Within DFT-r2SCAN, oxygen interstitial near the heterointerface of an amorphous Al2O3 film on amorphous InGaZnO4 (0.8 Å into the amorphous InGaZnO4 from interface 1, bonded to 1 O at charge +2, bonded to 1 Al + 1 Ga + 1 Zn at charge -2) (remark: one site in one model; the glass itself may hold the carrier; includes a wider rearrangement of the stack; the defect moves or rebonds away from this site; not converged with the cell's size; the same calculation in HSE06 missed its lab check) is found to have a (+1/-2) charge transition level above the VBM of amorphous InGaZnO4 of 0.51 eV.